Simulation summary

| Crystal | Symmetry | System | Method | Atomic volume [Å³ per atom] |
|---|---|---|---|---|
| AsSb5 | Cm | -1.6% biaxial strain in the (001) plane | rev-vdW-DF2 | 30.5 |